Simulation summary

At the r²SCAN+rVV10 level, ClF3 adsorbed at a hydroxylated wurtzite ZnO(0001) surface bearing 5.6 OH in bridging sites per nm² (coverage 0.92 per nm², intact) (remark: partly dissociated, with a bond stretched by over 18%; the slab has an unscreened polarization field; at best metastable, as a reacted form is lower in r2SCAN+rVV10; a bond of the surface opens) shows a shortest bond from adsorbate F to surface Zn of 2.04 Å, a shortest bond from adsorbate Cl to surface O of 1.79 Å, a shortest hydrogen bond (O-H···F, from the surface's H to the acceptor) of 1.80 Å and a largest change in Cl-F bond length on adsorption of 0.357 Å. According to r²SCAN molecular dynamics, one impact of a neutral 25 eV Ar atom on hydroxylated monoclinic HfO2(-111), with 2.3 terminal OH and 2.3 bridging OH per nm², after 3.1 exchanges per nm² of OH for Cl (incident along the normal, aimed at a point 0.1 Å from the highest Hf atom, on a line that passes 1.87 Å from O at the top and 0.10 Å from Hf 1.0 Å below the top, slab at 0 K, depths below the host's highest atom, negative above it) (remark: the total energy wasn't well conserved; one trajectory, not a mean) has a kinetic energy of the projectile (at 1.2 fs) of 25.02 eV, a kinetic energy of the projectile (at 7.1 fs) of 24.99 eV, a kinetic energy of the projectile (at 13 fs) of 24.73 eV, a kinetic energy of the projectile (at 18.9 fs) of 23.87 eV, a kinetic energy of the projectile (at 25 fs) of 20.33 eV and a kinetic energy of the projectile (at 32.8 fs) of 1.29 eV. According to HSE06, the Li_Ga–Ge_Ga pair in GaN (net spin 2 μB at charge +1 and 1 μB at charge 0) (remark: such energies were too low in their lab check) has a vertical emission energy if radiative (electron capture at charge +1) of 2.30 eV and a vertical photoionization energy (hole release from charge +1) of 0.91 eV. At the PBEsol level, B/Gd co-doped rocksalt AlN with 8.33% B and 8.33% Gd on the cation sites (stress-free, one quasi-random Al40B4Gd4N48 cell) (remark: the same calculation in HSE06 missed its lab check; 4f levels left out) shows a calculated band gap (counting any defect levels) of 2.63 eV. At the r²SCAN with HSE06 band edges level, Rh_La in rhombohedral LaAlO3 (R-3c, no. 167) (remark: such peaks were too low in GaN) shows an emission peak if radiative (electron capture at charge 0) of 1.39 eV. At the r²SCAN+rVV10 level, an MFM capacitor at V = 0 (film: Pca21 ZrO2 (001), both electrodes: TiN (111) with Ti termination) (8 cation planes thick, rock-salt TiN strained to fit the film, abrupt single-domain model, polarization counted from cubic fluorite, with 1/2 O removed for each outermost cation at its top interface) (remark: not checked against measurements; a band edge is near the Fermi level in r2SCAN+rVV10, so carriers may spill into the film; electrons in the film probably pin an interface's barrier; such voltages were far off in lab checks, mostly with the wrong sign) shows a built-in voltage (top electron barrier minus bottom, at zero displacement field) of -0.23 V. At the rev-vdW-DF2 level, CH3OH* → CH2OH* + H* on Mo(110) precovered with 5.3 Cl/nm² (1.12 nm² cell) (remark: not checked against measurements; the layer rearranges into a higher form than its reference, and a lower one may exist) shows a reaction energy (each species adsorbed separately) of 0.01 eV. At the r²SCAN with semicore states level, an O atom (bonded to 1 Ga and 3 Zn at 1.87 to 2.21 Å) in non-crystalline Ga-Zn oxide of metal composition Ga:Zn = 1:2 (defect-free, quenched sample 3) (remark: such values missed their lab check; a learned potential made the glass) shows a quadrupole coupling C_Q of ¹⁷O of 5.66 MHz. At the LAK on r²SCAN geometries level, an O atom (bonded to 2 In and 1 Ga; 3.36 Å from the defect) at an O vacancy holding one H (charge -1; as H on metal; the missing O was bonded to 4 In; nearest metals In at 1.8 Å, In at 2.1 Å, In at 2.5 Å, In at 2.5 Å and Ga at 3.4 Å) in amorphous In-Ga-Zn-O (In:Ga:Zn = 4:1:1) (remark: such values missed their lab check; a learned potential made the glass; it may ionize in a larger cell; metals trap two of the electrons, and in HSE06 such forms are almost never as stable as charge +1) shows a quadrupole coupling C_Q of ¹⁷O of 4.06 MHz. At the r²SCAN level, a Ga atom (neighbours O at 1.82, 1.86, 1.88 and 1.92 Å; nearest metal Zn at 2.94 Å; 3.13 Å from the defect) at interstitial H (charge +1; as a hydroxyl; nearest metals Ga at 2.4 Å, Zn at 2.6 Å, Ga at 2.6 Å, Zn at 3.1 Å and Ga at 3.1 Å) in non-crystalline Ga-Zn oxide of metal composition Ga:Zn = 5:1 (remark: such values missed their lab check; a learned potential made the glass; includes a lasting rearrangement of the glass) shows a quadrupole coupling C_Q of ⁷¹Ga of -13.7 MHz and a field-gradient asymmetry η of 0.81. According to HISS, an N dangling bond (backed by two Si) with S in place of the N near the interface of Si3N4 on Si(001) (0.4 Å into the amorphous Si3N4 from interface 1) (remark: one site in one model; one charge is only metastable; the glass itself may hold the carrier; its depth differs with its charge; the same calculation in HSE06 missed its lab check) has a transition level above valence band of Si (+2/0) of -0.89 eV. According to ωB97M-V/SMD//B3LYP-D4 with no outer waters, [Ce(HO2)(O2)(H2O)5]+ in aqueous media (roughly capped square antiprismatic, singlet, ligand bound by 3 O and 1 OH, protonated at coordinated O; ligand, in any protonation state: peroxide) has a HOMO energy of -8.957 eV, a LUMO energy (may be a diffuse state) of -0.464 eV, a continuum solvation energy of -459.9 kJ/mol and a dipole moment (about the center of mass) of 13.40 D.